Simulation summary

Crystal & System & Functional & Remark & Result \\
\hline
low-density a-InGaZnO$_4$ model with ρ = 5.24 g·cm⁻³ & 9 non-hydroxyl O atoms (those within 4 Å of the defect) at interstitial H (charge +1; as a hydroxyl; nearest metals Ga at 2.4 Å, Zn at 2.5 Å, Ga at 2.7 Å, Ga at 3.4 Å and Zn at 3.5 Å) & DFT (r2SCAN) & not checked against measurements; a learned potential made the glass; without the cell's charged background, about 0.2 eV higher per unit of positive charge & mean initial-state ΔE$_B$(O 1s) relative to the same atoms with no defect 0.05 eV \\
amorphous SiO$_2$ surface bearing 4.1 OH groups per nm² & (cyclopentadienyl)tris(dimethylamido)hafnium adsorbed on a full inhibitor layer of trimethoxy(propyl)silane (bound by Si(nPr)(OMe)3 + H* → SiC5H13O2* + CH4O; 2.8 per nm²), less one molecule per cell,, 1.45 nm² cell & r2SCAN+rVV10 & one patch of a glass that a learned potential made; the adsorbed precursor has a lower state, perhaps behind a barrier; the slab has a lower form & minimum H(molecule)–Si(inhibitor) distance 2.95 angstrom; height of the precursor Hf atom above the topmost heavy atom of the undisturbed layer 0.6 angstrom; Bader net charge of the adsorbate 0.02 e \\
amorphous HfO$_2$ surface bearing 6.7 OH groups per nm² & reaction OH* + Hhfac → hfac* + H2O (Hhfac = hexafluoroacetylacetone (enol)), 1.19 nm² cell, gas at 10 Pa & transition-state theory on HSE06-D3(BJ)//r2SCAN+rVV10 & r2SCAN+rVV10 missed its lab check on sticking probabilities; one patch of a glass that a learned potential made; other bonds change too; with estimated vibrations & log10 of net reaction events per site per second at 150 °C, disregarding competing reactions 4.2; log10 of net reaction events per site per second at 250 °C, disregarding competing reactions 4.0; log10 of net reaction events per site per second at 350 °C, disregarding competing reactions 2.7; log10 of net reaction events per site per second at 450 °C, disregarding competing reactions 2.4 \\
single Ru adatom at an A step (square microfacet) of Ru(0001) whose edge carries Ta in every third site & - & r2SCAN+rVV10 & this method missed its lab check on barriers; the slab's magnetism may be an artefact; the added element's arrangement is assumed & hopping activation energy along the base of the step 1.030 eV \\